Q: What does rVV10 give for a nanosheet of ordered ScSBr0.5I0.5 [Pmm2] (1 ML) (remark: doubtful)?
A: The IP is 6.27 eV.

Q: What does MACE-MPA-0 (machine-learned potential) give for Te substituting for Se in Ti5Se4 [I4/m] (1 in 12)?
A: The substitutional energy is 1.01 eV.

Task: estimate the r²SCAN-L result for the Zr_Ti defect in L12 Pt3Ti (Zr doping level: 12.5%).
Answer: near-Fermi-level density of states (DOS, window half-width ≈ 0.4 eV) 0.643 states/eV per atom

Task: estimate the PBEsol result for a (11-20)-oriented FeMnNi2 surface [R3m] (slab thickness = 6.1 Å) (remark: doubtful).
Answer: mean NN distance 2.377 Å, height difference between the highest and lowest nuclei in the film 5.058 Å and separation of the closest pair of atoms 2.361 Å

Task: estimate the PBEsol result for the (100) surface of AgZn2BO4 [I-42m] (4.7 Å film).
Answer: IP 6.36 eV

Task: estimate the MACE-MPA-0 (machine-learned potential) result for a (0 1 0)-oriented Au4MgTi surface [Cmmm] (slab thickness = 12.9 Å).
Answer: surface energy γ 1.09 J m⁻²

Q: What does HSE06 give for a (1 1 0)-oriented CuHfInPt surface [F-43m] (slab thickness = 9.1 Å) (remark: doubtful)?
A: The near-Fermi-level density of states (DOS, window half-width ≈ 0.2 eV) is 0.354 states/eV per atom.

Task: estimate the PBEsol result for a (10-11)-oriented CPd2V2 surface [R-3m] (slab thickness = 7.3 Å).
Answer: near-Fermi-level density of states (DOS, window half-width ≈ 0.2 eV) 0.789 states/eV per atom

Task: estimate the HSE06 result for zinc-blende silicon carbide.
Answer: calculated largest eigenvalue gap in the neighborhood of the Fermi level 2.224 eV and calculated gap between the highest occupied and lowest unoccupied levels 2.224 eV
In the lab, it shows a band gap of 2.3 eV (β (cubic, 3C)).

Q: What does PBEsol give for a (100) film of ZrPd2Cu (about 8 Å thick ({110} on the underlying tetragonal axes), with Ni for the outermost Cu)?
A: The work function is 4.25 eV.

Task: estimate the PBEsol result for CdHgMgPbSe4 [I-4].
Answer: calculated density 5.914 g cm⁻³, mean NN distance 2.645 Å, cell length a 6.242 Å, c-axis length 12.40 Å, Cd–neighbour distance averaged over the 4 closest atoms 2.633 Å and Pb–neighbour distance averaged over the 4 closest atoms 2.910 Å

Task: estimate the r²SCAN result for a (1 0 0)-oriented InO3Rh perovskite surface (slab thickness = 10.8 Å).
Answer: CBM depth below vacuum 4.62 eV

Q: What does r²SCAN+D3(BJ) give for the neutral Ag_Sr defect in AgAuO4Sr2 [C2/m] (24-atom simulation cell)?
A: The calculated largest eigenvalue gap in the neighborhood of the Fermi level is 1.539 eV and the calculated gap between the highest occupied and lowest unoccupied levels is 0.000 eV.

Q: What does r²SCAN give for Zn substituting for Mn in MnCo2Ge [Fm-3m] (1 in 8)?
A: The cell length a is 5.686 Å, the mean dopant–neighbour distance over the 8 closest atoms is 2.474 Å and the ΔV_atom/V_atom is 0.030 %.

Task: estimate the r²SCAN result for the neutral Mn_Zn defect in Au5MnZn2 [Pbam] (32-atom simulation cell).
Answer: mean outward NN displacement Δr around the defect 0.007 Å and largest atomic shift in the host crystal 0.054 Å

Q: What does r²SCAN give for the Mo_Cr defect (site 1 of 2) in Ag2Cr2O7 (silver(I) dichromate) [P-1] (1 out of 8)?
A: The mean dopant–neighbour distance over the 4 closest atoms is 1.782 Å.